Calculated properties

Compound; Symmetry; System; Functional; Result
BaSnF4; Amm2; on the lattice of BaGeF4; DFT (r2SCAN); "nearest-neighbor distance averaged over all atoms 2.268 Å; avg. NN distance at the Sn site (4 neighbors) 2.191 Å"
ScAgPdIn; I-4m2; on the lattice of ScIrPdIn; DFT (r2SCAN); "nearest-neighbor distance averaged over all atoms 2.812 Å; avg. NN distance at the Ag site (12 neighbors) 2.909 Å"
Hf2SnS4Se2; P-3m1; +5.4% shear strain between [0001] and [1-100]; HSE06+D3; "nearest-neighbor distance averaged over all atoms 2.584 Å; shortest center-to-vertex distance in the Hf coordination polyhedron 2.546 Å; first-shell Hf bond distance (max.) 2.549 Å"
HfTi2Ag3; P4/mmm; on the lattice of HfTi2Zn3; DFT (r2SCAN); "nearest-neighbor distance averaged over all atoms 2.728 Å; avg. NN distance at the Ag site (14 neighbors) 2.933 Å"
YRuGa; P-62m; on the lattice of ScRuGa; DFT (r2SCAN); "nearest-neighbor distance averaged over all atoms 2.613 Å; avg. NN distance at the Y site (13 neighbors) 2.940 Å"
Pb2In2STe4; No. 160; in the Pb2Bi2STe4 lattice; r2SCAN+rVV10; "nearest-neighbor distance averaged over all atoms 2.946 Å; avg. NN distance at the In site (6 neighbors) 3.063 Å"
HfZrV10; No. 12; +1.6% biaxial (001) strain at constant perpendicular cell length; DFT (r2SCAN); "nearest-neighbor distance averaged over all atoms 2.532 Å; shortest center-to-vertex distance in the Zr coordination polyhedron 2.768 Å; first-shell Zr bond distance (max.) 3.150 Å"
YAlGa; No. 187; in the YAlSi lattice; DFT (r2SCAN); "nearest-neighbor distance averaged over all atoms 2.647 Å; avg. NN distance at the Ga site (3 neighbors) 2.405 Å"